formula & case & functional & remark & result \\
\hline
a bilayer of α-In2Se3 (fourfold side down) in AbBcA BcCaB stacking & sites lettered from the bottom, anions in capitals & r²SCAN+rVV10 & not checked against measurements; rough, as the gap is nearly or fully closed; a layer's own planes slip at some shifts, so it may keep its form only by symmetry & valence band maximum relative to the vacuum above (at 0.30 of the way from Γ to M) -6.704 eV; share of the valence band maximum on layer 1 from the bottom 0.00 %; share of the valence band maximum on layer 2 from the bottom 100 %; conduction band minimum relative to the vacuum above (at Γ) -6.635 eV; share of the conduction band minimum on layer 1 from the bottom 92 %; share of the conduction band minimum on layer 2 from the bottom 8 % \\
NbOI2-structured monolayer NbOBr2 & biaxial strain ε = -2%, relaxation started from a polar configuration & DFT (LDA) & not checked against measurements; it has no polar well & valence band maximum relative to the vacuum above -5.842 eV; conduction band minimum relative to the vacuum above -5.168 eV \\